compound; symmetry; case; observed; functional; remark; result
Zn2SeTe; P-4m2; [001] axis strained by +1.5%, remaining dimensions unchanged; unstrained ZnSe0.5Te0.5 (alloy, F-43m): band gap 2.3 eV; LDA; -; theoretical smallest direct gap 0.890 eV
RuAl2; Fddd; +1% biaxial strain in the (100) plane; -; r2SCAN+SOC; doubtful: the gap is so narrow that the bands may be crossed or inverted; theoretical smallest direct gap 1.295 eV
Ca2PtO4; Cmmm; -; -; TPSS; -; theoretical smallest direct gap 1.915 eV
GeSi7; I-42m; under biaxial strain of +2% in the (001) plane; -; HSE03; -; theoretical smallest direct gap 0.809 eV
PdSiS3; C2/m; -; -; LDA; -; theoretical smallest direct gap 1.314 eV
InSbGeTe4; R3m; under biaxial strain of -1% in the (0001) plane; -; rev-vdW-DF2; doubtful: the gap is so narrow that the bands may be crossed or inverted; theoretical smallest direct gap 0.765 eV
AlCl3; R-3; at 1.5 GPa; -; HSE06+D3; -; theoretical smallest direct gap 7.002 eV
Ca4NBiTe; Cmcm; -; -; DD-r2SCANH; -; theoretical smallest direct gap 2.005 eV
MoCl3; R-3c; -; -; r2SCANh; -; "theoretical smallest direct gap 2.609 eV; largest spin moment on one atom 2.208 μB"
HfZrO4; I-4m2; -; -; vdW-DF-C09; -; theoretical smallest direct gap 4.162 eV
CdHgSeTe; Pm; +1.6% axial strain in the [001] direction; -; sX-LDA; -; theoretical smallest direct gap 0.306 eV
K2PbI4; C2/m; -; -; MN12-SX; -; theoretical smallest direct gap 3.442 eV
Ca4PCl5; C2/m; -; -; DD-PBE0; -; theoretical smallest direct gap 3.926 eV
SrCaNI; P-3m1; under biaxial strain of -1.5% in the (0001) plane; -; WC; -; theoretical smallest direct gap 2.045 eV
SrZnF4; I4_1/a; -; -; HSE06; -; theoretical smallest direct gap 7.501 eV
Mg5SSeTe3; R3m; +1.6% uniaxial strain along [0001]; -; RS-DDH+SOC; -; theoretical smallest direct gap 2.600 eV
Ca2CdZn3Te6; P3m1; -; -; PBEsol; -; theoretical smallest direct gap 1.122 eV
WTeO6; R-3; -; -; HSE06; -; theoretical smallest direct gap 3.841 eV
BaAl2PbO6; R-3; -; -; AM05; -; theoretical smallest direct gap 3.038 eV
CdTiTeO6; P312; on the lattice of MgTiTeO6; -; LDA; -; theoretical smallest direct gap 2.494 eV
Mg4TaNbN6; Cm; under biaxial strain of +0.8% in the (100) plane; -; HSE06; -; theoretical smallest direct gap 4.017 eV
InAl3Ga2N6; Cm; under biaxial strain of -1.5% in the (001) plane; -; HSEsol; -; theoretical smallest direct gap 3.795 eV
MgTiSe3; R-3; -; -; HSE06; -; theoretical smallest direct gap 1.495 eV
Mg2SeTe; P4/mmm; +1.12% shear strain between [100] and [001]; -; MS2; -; theoretical smallest direct gap 1.308 eV